Computed values

| formula | space group | case | functional | remark | result |
|---|---|---|---|---|---|
| GaAlP2 | #33 | carriers: holes | HSE06 with spin-orbit coupling where it matters, averaged at 300 K, over all directions | - | mean hole mass in HSE06 0.79 mₑ |
| LiNi16IrO18(11-24) | #149 | on: cation | r²SCAN+U | - | adsorption energy of NH3 on a metal or metalloid ion -1.85 eV |
| ZnTi2O2(AsO4)2 | #14 | - | r²SCAN+rVV10, without spin-orbit coupling, over all directions | - | electron effective mass 6.30 electron masses |
| Si5O4N4 | Pmn21 | (100) surface | r2SCAN | may be polar | surface energy 2.38 J/m² |
| Ca2MgO3 | #164 | ion: H, by: interstitial, directions: 1 | a learned potential (on structures that it relaxed and DFT didn't) | - | migration barrier for interstitial H along the easiest path, by a learned potential 0.40 eV |
| WRePt2 | #25 | - | r2SCAN | - | density 21.02 g/cm³; energy above competing phases 126 meV/atom; cohesive energy 6.90 eV/atom; states at Fermi level 0.58 per eV per atom |
| WMoO6 | Pmn21 | - | r²SCAN+rVV10 | - | magnetic moment 0.00 μB per atom |
| TaNb38O40 | #1 | - | r2SCAN | - | formation energy -2.21 eV per atom |